First-principles data

Q: What does PBEsol give for Ge substituting for Al at the Σ5 (310)[001] symmetric tilt grain boundary in θ-CuAl2 (one solute atom per 0.91 nm²) (remark: not checked against measurements)?
A: The energy change on moving the solute from a substitutional site in bulk CuAl2 to the most stable segregation site is -0.17 eV.